formula, space group, system, method, result
In5P2AsSb2, I-4m2, "Sn substituting for In (next to 2 P and 2 Sb), 1 in 25", HSE06, calculated width of the largest electronic gap close to E_F 0.232 eV; calculated E_gap (HOMO-LUMO) 0.000 eV
Ca2RuZn3, R-3m, "strontium replacing calcium, substituted fraction x = 1/8", r2SCAN+rVV10+SOC, "near-Fermi-level density of states (DOS, window half-width ≈ 0.4 eV) 0.478 states/eV per atom"